α-cristobalite SiO2(101) surface with 2.4 trimethylsiloxy and 2.4 OH groups per nm², band of the umbrella of CH3 bonded to Si (5 modes per cell) at the reacting site after the step O-H* + SiMe3(NMe2) → O-SiMe3* + HNMe2, computational cell 1.6 nm² in area / rev-vdW-DF2 (remark: not checked against measurements; one of several forms of this termination; the product may have lower forms) / IR intensity per cell with the field normal to the surface 18 km/mol